Simulation summary

According to r²SCAN, a gold atom occupying a rhodium lattice site (AuRh) in NbRhAs2 (Pnma) (1 in 8) has a substitution energy of 1.31 eV.
According to GGA-PBEsol, an oxygen atom occupying a carbon lattice site (OC) (site 2 of 2) in Y2C2Se (P-1) (1 in 12) has a substitution energy of -3.05 eV.
According to HSE, In substituting for Mg (14-fold site) in Mg4Rh2AuCu (R-3m) (1 in 16) (remark: doubtful: it includes the strain energy of another functional's geometry) has a substitution energy of -0.04 eV.
According to PET-OMat-S (machine-learned potential), Pd substituting for Ir (next to 3 Co and 9 Ir) in Ir3Co (C2/m) (1 in 27) has a substitution energy of 0.36 eV.
According to r²SCAN, a germanium atom occupying a niobium lattice site (GeNb) in NbAu2 (P6/mmm) (1 in 9) (remark: doubtful) has a substitution energy of 1.61 eV.
At the LDA level, S substituting for O (5-fold site) in BaAl2O4 (P6322) (1 in 24) (remark: doubtful: it includes the strain energy of another functional's geometry) shows a substitution energy of 4.06 eV.
According to SevenNet-0 (machine-learned potential), a tantalum atom occupying a zirconium lattice site (TaZr) (14-fold site) in Zr5Ga4 (P6_3/mcm) (1 in 20) has a substitution energy of 0.44 eV.
According to HSE, Zn substituting for Mg in MgHfN2 (I41/amd) (1 in 8) (remark: doubtful: it includes the strain energy of another functional's geometry) has a substitution energy of 2.20 eV.